Calculated properties

orthorhombic BaBi2CaZn (Cmc2_1), ε_biax = +0.5% in the (001) plane by DFT-r2SCAN -> volume 33.6 Å3/atom
tetragonal In2Se4Sr (I422) by evGW0@r2SCAN -> calculated direct band gap 3.182 eV
tetragonal ordered Si0.5Ge0.1Sn0.4 (I-4m2) by DFT-HSE06 -> lowest Γ-point phonon frequency excluding acoustic modes (imaginary reported as negative) 60.50 cm^-1
orthorhombic ordered In0.5Al0.5P0.5Sb0.5 (Pmm2), at a pressure of 6 GPa by DFT-HSE06 -> calculated energy gap 0.96 eV
Ge3Si5 (P-43m) by DFT-r2SCAN -> volume 21.0 Å3/atom
orthorhombic FrI4Na3 (Cmmm) by r2SCAN+D3(BJ)-ATM (remark: doubtful) -> direction-averaged hole mass mh (harmonic mean) 1.008 m_0
tetragonal N3Sn2Y (I4/mmm) by r2SCAN+SOC -> average DOS within approximately ±0.2 eV of the Fermi level 0.278 states/eV per atom
RuPt2Al4 (R-3m) by v2-sregTM -> average DOS within approximately ±0.2 eV of the Fermi level 0.266 states/eV per atom
LaGe5 (Immm), +2.25% biaxial strain in the (100) plane by DFT-r2SCAN -> maximum first-shell La–neighbour separation r_max 3.595 Å, out-of-plane strain normal to (100) -1.481 %
W3VC4 (Pmm2) by HISS+SOC -> average DOS within approximately ±0.2 eV of the Fermi level 0.321 states/eV per atom
hexagonal CuGeNS (P6_3mc) by DFT-HSE06 -> average DOS within approximately ±0.2 eV of the Fermi level 0.037 states/eV per atom
rhombohedral Al2As2Ca (R-3m) by rSCAN -> calculated direct band gap 1.395 eV
tetragonal Ba2CdF2Te2 (P-4m2) by PBE0 -> lowest Γ-point phonon frequency excluding acoustic modes (imaginary reported as negative) 50.60 cm^-1
orthorhombic Al4NP3 (Amm2) by PET-OMat-S+D3(BJ) (machine-learned potential) -> VRH shear modulus G 49.69 GPa, Hill Young's modulus EH 127.3 GPa, νH 0.281, Vickers hardness HV from an empirical formula 7.503 GPa, longitudinal sound speed in the polycrystalline material 7.969 km s⁻¹, shear sound speed (polycrystalline) 4.398 km s⁻¹
NiTe (R3m), on the lattice of PdTe by optB88-vdW -> calculated energy gap 0.00 eV
trigonal Ag2O2Sr (P-3m1) by DFT-PBEsol -> E_form -1.04 eV atom⁻¹
orthorhombic ClOV (Pmmn) by HSE06+D3(BJ) -> max. atomic spin moment ms 1.649 Bohr magnetons [measured: ordered moment = 1.48 μB (orthorhombic, for V, 4 K)]
rhombohedral CoO8Rh3 (R-3m) by DFT-r2SCAN (remark: doubtful: it includes the strain energy of another functional's geometry) -> ΔH_mix relative to CoO2 (R-3m) and RhO2 (R-3m) 12.49 meV atom⁻¹
AgGaS2 (P3m1) by DFT-PBEsol (remark: doubtful) -> static k value 30.6 [measured: AgGaS2 (chalcopyrite, I-42d): static permittivity = 8.37]
delta-NW, under +0.75% shear between [0001] and [1-100] by DFT-HSE06 -> average DOS within approximately ±0.2 eV of the Fermi level 0.425 states/eV per atom, average band velocity magnitude at EF 8.472 10⁵ m/s, strain energy 0.196 meV atom⁻¹, tangential stress 0.948 GPa
tetragonal Ag2CuZn (P4mm) by DFT-PBEsol -> mean ρ0 × λ over crystal directions 8.249 10⁻¹⁶ Ω m², (ρλ)_ab 7.783 10⁻¹⁶ Ω m², (ρλ)_c 9.374 10⁻¹⁶ Ω m², νH 0.379, longitudinal sound speed in the polycrystalline material 4.162 km s⁻¹, shear sound speed (polycrystalline) 1.838 km s⁻¹
SrZnO2 (Pnma) by DFT-PBEsol -> ⟨ε∞⟩ 4.317, directionally averaged long-wavelength refractive index 2.078
GaAlP2 (R-3m) by DFT-PBEsol -> lowest Γ-point phonon frequency excluding acoustic modes (imaginary reported as negative) 57.26 cm^-1
orthorhombic InNbRbTe4Tl (I222) by DFT-r2SCAN -> E_form -0.59 eV atom⁻¹
rhombohedral F6SnZn (R-3) by N12-SX -> calculated energy gap 6.04 eV
hexagonal BiPSc2 (P6_3/mmc), at a pressure of 1.5 GPa by DFT-HSE06 -> lowest Γ-point phonon frequency excluding acoustic modes (imaginary reported as negative) 61.67 cm^-1
PdO2 (R-3m) by LDA+U -> calculated direct band gap 1.440 eV
triclinic Ge3O2Se4 (P1), ε_biax = +1.2% in the (010) plane by DFT-r2SCAN -> calculated energy gap 1.61 eV
orthorhombic CuO3Si (Pmma), +1.5% uniaxial deformation along [010] by HSE06+D3(BJ) (remark: not the ground state) -> magnetic moment 0.20 μ_B/atom
MnPdPt2O6 (Cmmm) by DFT-PBEsol (remark: not the ground state) -> B0 213 GPa
trigonal Cd5S5SeZn (P3m1) by DFT-r2SCAN -> direction-averaged hole mass mh (harmonic mean) 0.401 m_0
rhombohedral ordered AuGaSe1.5Te0.5 (R3m) by rev-vdW-DF2 -> average DOS within approximately ±0.2 eV of the Fermi level 0.378 states/eV per atom